HSE06 ΔSCF on r2SCAN+rVV10 geometries run on bare a-Al₂O₃ surface, surface Al atom (bonded to 4 O, and to N of the adsorbate; 1.2 Å below the adsorbate-free surface's top heavy atom) beside intact adsorbed pyridine, θ = 0.90 nm⁻² (remark: one small patch, and a learned potential made the glass; its calibration, in a metal, may not carry over; a bond of the surface opens) finished: Al 2p3/2 binding energy (referenced to the vacuum level of the adsorbate-free surface, calibrated to one measured line) = 80.34 eV
PBEsol ΔSCF on r2SCAN+rVV10 geometries run on AlN(0001), with three F for every four top Al atoms, surface Al atom (bonded to 3 N, and to P of the adsorbate; 1.7 Å below the adsorbate-free surface's top heavy atom) beside intact adsorbed PH3, coverage 1.00 per nm² (remark: its lab check passed, but had no case like this; the slab has an unscreened polarization field; the slab's own field lowers the top's lines by roughly 0.55 eV against the substrate's; its calibration, in a metal, may not carry over; a bond of the surface opens) finished: Al 2p3/2 binding energy (referenced to the vacuum level of the adsorbate-free surface, calibrated to one measured line) = 79.90 eV
RPBE ΔSCF on r2SCAN+rVV10 geometries run on clean Al(111), surface Al atom (bonded to 3 Al, and to 2 Cl and W of the adsorbate; 1.4 Å above the adsorbate-free surface's top heavy atom; one of 2 alike) beside the adsorbed product of the step WCl4* → WCl3* + Cl* (earlier: WCl5 dissociates at its bond to Cl), θ = 0.91 nm⁻² (remark: its lab check passed, but had no case like this; the product may have lower forms) finished: Al 2p3/2 binding energy (referenced to the Fermi level, calibrated to one measured line) = 73.30 eV, Al 2p3/2 CLS relative to the substrate component = 0.66 eV